First-principles data

[r²SCAN+rVV10] TaN(10-11) (P-62m) grown on SiTe2(01-11) (P-3m1): ideal work of separation (W_sep) = 1.74 J/m^2, shortest interatomic distance across the interface = 1.74 Å, contact potential difference Φ(TaN) − Φ(SiTe2) = -0.794 eV
[r²SCAN+rVV10] NbSe2(0001) (P63/mmc) grown on YSi2(11-20) (P6/mmm): ideal work of separation (W_sep) = 0.899 J/m^2, shortest interatomic distance across the interface = 2.88 Å, contact potential difference Φ(NbSe2) − Φ(YSi2) = 2.04 eV
[r²SCAN+rVV10] P-31m BaSb2O6(11-20) on Cmce LaOS(201): ideal work of separation (W_sep) = 1.56 J/m^2, shortest interatomic distance across the interface = 1.96 Å, dipole potential step across the interface = 0.480 eV
[r²SCAN+rVV10] Cu(111) (Fm-3m) grown on AcCl3(10-10) (P63/m) (remark: this method failed a lab check: work of separation): ideal work of separation (W_sep) = 0.410 J/m^2
[r²SCAN+rVV10] TaC(100) (Fm-3m) grown on Cu2ZnGeTe4(001) (I-4) (remark: this method failed a lab check: work of separation): ideal work of separation (W_sep) = 1.42 J/m^2
[r²SCAN+rVV10] Fm-3m CaS(100) on P213 FeSi(100): ideal work of separation (W_sep) = 0.995 J/m^2, shortest interatomic distance across the interface = 2.45 Å, dipole potential step across the interface = -1.23 eV
[r²SCAN+rVV10] Cr2AlC(0001) (P63/mmc) grown on Nd2O2S(0001) (P-3m1) (remark: this method failed a lab check: work of separation): ideal work of separation (W_sep) = 2.15 J/m^2
[r²SCAN+rVV10] P4/mbm V3B2(100) on Fm-3m Au(111), fit 4: ideal work of separation (W_sep) = 3.57 J/m^2, shortest interatomic distance across the interface = 2.16 Å, contact potential difference Φ(V3B2) − Φ(Au) = -1.06 eV
[r²SCAN+rVV10] R-3m KNdS2(10-14) on P-4m2 CdZnTe2(112) [zincblende (110)]: ideal work of separation (W_sep) = 0.412 J/m^2, shortest interatomic distance across the interface = 2.62 Å, dipole potential step across the interface = -1.08 eV
[r²SCAN+rVV10] C2/m Ni3Sn4(20-1) on I41/amd HfSiO4(100) (remark: this method failed a lab check: work of separation): ideal work of separation (W_sep) = 0.608 J/m^2
[r²SCAN+rVV10] P63/mmc Ru(0001) on P21 Te2O5(001) (remark: this method failed a lab check: work of separation): ideal work of separation (W_sep) = 1.36 J/m^2
[r²SCAN+rVV10] BeSe(110) (F-43m) grown on LaAlO3(01-12) (R-3c), fit 3: ideal work of separation (W_sep) = 1.81 J/m^2, shortest interatomic distance across the interface = 1.47 Å, dipole potential step across the interface = 2.09 eV
[r²SCAN+rVV10] P63/mmc BN(0001) on I4/mmm Rb2CaH4(001): ideal work of separation (W_sep) = 0.240 J/m^2, shortest interatomic distance across the interface = 3.21 Å, dipole potential step across the interface = 0.0313 eV
[r²SCAN+rVV10] In(101)/Sc2Si2O7(110) stack (remark: this method failed a lab check: a work of adhesion's change between two substrates): separation work = 0.400 J/m^2, work of adhesion (limited to the metal's work of cohesion) = 0.400 J/m^2, Young contact angle θ_Y = 103 degrees
[r²SCAN+rVV10] SnO2(100) (P42/mnm) grown on Na5NpO6(010) (C2/m): ideal work of separation (W_sep) = 1.40 J/m^2, shortest interatomic distance across the interface = 2.22 Å, dipole potential step across the interface = 4.48 eV
[r²SCAN+rVV10] In(101) (I4/mmm) grown on Nb5N6(0001) (P63/mcm): ideal work of separation (W_sep) = 1.74 J/m^2, shortest interatomic distance across the interface = 2.89 Å, contact potential difference Φ(In) − Φ(Nb5N6) = 0.422 eV
[r²SCAN+rVV10] Pa-3 PdAs2(110) on P4/nmm LaOF(100), fit 4 (remark: this method failed a lab check: work of separation): ideal work of separation (W_sep) = 0.726 J/m^2
[r²SCAN+rVV10] P3121 Te(10-10) on Pnma PbCl2(100), fit 2: ideal work of separation (W_sep) = 0.165 J/m^2, shortest interatomic distance across the interface = 3.35 Å, dipole potential step across the interface = -0.364 eV
[r²SCAN+rVV10] TiN(001)/TaC(001) stack: separation work = 1.28 J/m^2, work of adhesion (limited to the metal's work of cohesion) = 1.28 J/m^2, Young contact angle θ_Y = 106 degrees, interfacial distance = 2.45 Å
[r²SCAN+rVV10] Cu(111)/HfSiO4(100) stack (remark: this method failed a lab check: a work of adhesion's change between two substrates): separation work = 0.890 J/m^2, work of adhesion (limited to the metal's work of cohesion) = 0.891 J/m^2, Young contact angle θ_Y = 121 degrees
[r²SCAN+rVV10] Nb3Si2(100) (P4/mbm) grown on GaN(110) (F-43m) (remark: this method failed a lab check: work of separation): ideal work of separation (W_sep) = 2.58 J/m^2
[r²SCAN+rVV10] Nb4AlC3(0001) (P63/mmc) grown on LaRu2(110) (Fd-3m), fit 2: ideal work of separation (W_sep) = 4.39 J/m^2, shortest interatomic distance across the interface = 2.42 Å, contact potential difference Φ(Nb4AlC3) − Φ(LaRu2) = 0.722 eV
[r²SCAN+rVV10] Al(111) (Fm-3m) grown on Ca2SnO4(010) (Pbam) (remark: this method failed a lab check: work of separation): ideal work of separation (W_sep) = 2.13 J/m^2
[r²SCAN+rVV10] P63/m Si3N4(10-10) on F-43m ZnSe(110): ideal work of separation (W_sep) = 0.906 J/m^2, shortest interatomic distance across the interface = 1.93 Å, dipole potential step across the interface = 0.401 eV